Calculated properties

At the r2SCANh level, Al$_5$ScN$_6$ (P3m1, No. 156) (+3% biaxial strain in (0001), no Poisson relaxation) shows a calculated smallest direct gap of 4.206 eV.

At the r2SCAN level, Pt$_2$IrNb$_3$ (P4/mmm, No. 123) (remark: without LO-TO splitting) shows a highest zone-center phonon frequency of 230 cm⁻¹.

According to GAM, Ga$_2$BaH$_6$ (R3m, No. 160) (remark: doubtful: it includes the strain energy of another functional's geometry) has a formation energy of 0.03 eV per atom.

At the r2SCAN level, Mg2HgZnSe4 (I-42m) shows a volume of 26.1 Å³ per atom.

At the PBEsol level, Ru$_3$Nb$_2$La (P4/mmm, No. 123) (biaxially strained by +2.4% in the (100) plane) (remark: without LO-TO splitting) shows a highest zone-center phonon frequency of 249 cm⁻¹.

According to PBEsol, SnMg$_2$SiN$_4$ (I$\bar{4}$2m, No. 121) has an elastic constant C13 of 116.1 GPa, an elastic constant C33 of 235.5 GPa, an elastic constant C44 of 109.0 GPa and a Poisson's ratio (Hill average) of 0.286.

At the r2SCAN level, CuKS (Cmcm, No. 63) shows a calculated smallest direct gap of 2.018 eV.

At the HSE06 level, Ru$_2$YbSi$_2$ (I4/mmm, No. 139) shows a density of states within about 0.2 eV of the Fermi level of 0.244 states/eV per atom.

At the HSE06 level, HfMoSi (P-62m) (on the lattice of TaMoSi) shows a density of states within about 0.2 eV of the Fermi level of 0.650 states/eV per atom.

At the PBEsol level, titanite-type CaSi2O5 (C2/c) shows a highest zone-centre vibration of the computed cell of 998.4 cm⁻¹.

According to PBEsol, Ca3AgIn2 (P4/mmm) has a calculated band gap of 0.00 eV.

At the HSE03 level, Ti4Ta4SiGe3 (Amm2) shows a volume of 16.8 Å³ per atom.

According to LDA, Ag$_4$Au (I4/m, No. 87) has a formation energy of -0.04 eV per atom.

At the LAK level, C16 Zr2Ni (I4/mcm) shows a calculated band gap of 0.00 eV. Experimentally, Zr2Ni (I4/mcm) has a band gap of 0 eV (a metal, no gap).

At the BEEF-vdW level, AlInSc$_2$N$_4$ (C2/m, No. 12) shows a calculated band gap of 1.67 eV.

According to MACE-MPA-0 (machine-learned potential), AlZnZr$_2$ (P4/mmm, No. 123) has a shear modulus (Hill average) of 47.59 GPa, a Young's modulus (Hill average) of 123.5 GPa, an elastic constant C11 of 139.6 GPa, an elastic constant C12 of 73.15 GPa, an elastic constant C13 of 85.22 GPa and an elastic constant C33 of 150.0 GPa.